Computed values

1. triclinic AlAs$_{2}$Ga$_{3}$Sb$_{2}$ (space group P1, #1), 46% unlike-species pairs, P1 ordering: PBE volume 26.9 Å³/atom
2. tetragonal gallium(III) antimonide (space group P4/mmm, #123): PET-OMAD-S (machine-learned potential) volume 22.9 Å³/atom
3. LiTaF6 (space group R-3), on the lattice of LiPtF6: PBE mean distance to the nearest neighbour 1.934 Å, mean distance from the Ta site to its 6 nearest neighbours 1.923 Å
4. orthorhombic CoMoNi$_{2}$ (space group Pmmm, #47), using the MnCoNi$_{2}$ cell parameters: PBEsol mean distance to the nearest neighbour 2.399 Å, mean distance from the Mo site to its 12 nearest neighbours 2.494 Å
5. orthorhombic Al$_{8}$As$_{7}$Sb (space group Pmm2, #25): PBEsol (remark: without LO-TO splitting) highest zone-center phonon frequency 378 cm-1
6. tetragonal GaIn$_{2}$P$_{3}$ (space group I-4m2, #119), ε$_{biax}$ = -1% in the (110) plane: TASK hole mass (harmonic mean over directions) 0.237 m_e
7. trigonal AlNi$_{2}$ (space group P-3m1, #164), +3% axial strain in the [11-20] direction: r2SCAN lattice constant a 3.943 Å, lattice constant c 4.907 Å, density 7.090 g/cm³, mean distance to the nearest neighbour 2.402 Å, shortest distance from Ni to its first shell of neighbours 2.377 Å, longest distance from Ni to its first shell of neighbours 3.009 Å
8. ilmenite-type lithium metatantalate (space group R-3, #148): r2SCAN hole mass (harmonic mean over directions) 1.705 m_e
9. HfZr3O8 (space group C222): PBEsol shear modulus (Hill average) 39.98 GPa, Young's modulus (Hill average) 111.9 GPa, Poisson's ratio (Hill average) 0.399, longitudinal speed of sound in a polycrystal 6.476 km/s, transverse speed of sound in a polycrystal 2.652 km/s
10. orthorhombic BiO$_{6}$Pb$_{2}$Ta (space group Amm2, #38), ε$_{biax}$ = +1.5% in the (100) plane: PBEsol energy relative to the unstrained cell 1.621 meV/atom, mean in-plane stress, positive in tension 1.259 GPa
11. Li3Ag (space group Fm-3m): PET-MAD-S 1.6 (machine-learned potential) shear modulus (Hill average) 8.54 GPa, Young's modulus (Hill average) 23.04 GPa, elastic constant C11 27.91 GPa, elastic constant C12 24.33 GPa, elastic constant C44 20.66 GPa, Poisson's ratio (Hill average) 0.350
12. tetragonal CS$_{2}$Ti$_{2}$ (space group I4/mmm, #139): rVV10 density of states within about 0.2 eV of the Fermi level 0.355 states/eV per atom